Calculated properties

Rb2PbCl4 (C2/m, monoclinic); WC; ΔEf -1.81 eV/atom
Y3Ni2MnAl3 (P-62m, hexagonal), -2.25% biaxial strain in the (0001) plane, other dimensions held; PBEsol; net magnetization 0.33 μB/atom
Kr (Im-3m), at 4 GPa; HSE06+D3; calculated bandgap energy 8.99 eV [expt.: Kr (solid, Fm-3m) at ambient pressure: band gap = 11.61 eV]
La2RhIn8 (P4/mmm), +0.75% shear strain between [001] and [110]; PBEsol; electronic density of states near the Fermi level (within about 0.4 eV) 0.416 states/eV per atom; strain energy per atom 0.168 meV atom⁻¹; τ 0.293 GPa
Sr2Ca2AsBiO (I4mm, tetragonal), +1.5% biaxial strain in the (110) plane; PET-OMat-S+D3(BJ) (machine-learned potential); strain energy per atom 4.041 meV atom⁻¹; mean in-plane stress σ∥ (positive = tensile) 1.589 GPa
Ti2GeSiO8 (I-4, tetragonal); PBEsol; ΔEf -2.63 eV/atom
RuRhNiAg (Cmm2, orthorhombic); LDA; electronic density of states near the Fermi level (within about 0.2 eV) 1.478 states/eV per atom; average Fermi velocity 2.531 10⁵ m/s
AgSc4AlSe8 (P-42m, tetragonal); MS2 (remark: doubtful); electron effective mass 2.57 m_e